Computed values

r2SCAN+rVV10 predicts that the band of the O-H stretch of hydrogen-bonded OH bonded to Si (mixed with the O-H stretch of weakly hydrogen-bonded OH bonded to Hf and Si; one mode per cell) at the reacting site after the step O-HfCl3* + Me2NNH2 → O-HfCl2(NHNMe2)* + HCl (earlier: HfCl4 binds at O-H and loses Cl as HCl) on OH-terminated α-cristobalite SiO2(101) with 4.9 single Si-OH groups per nm² (computational cell 1.6 nm² in area) (remark: the product may have lower forms) has a mean length of the stretching bonds of 0.968 Å, a Cartesian force constant between the bond's two atoms (along the bond) of 46.1 eV/Å², a share of the named motion in the band of 71 % and a hydrogen-bond length from H to Cl of 2.29 Å.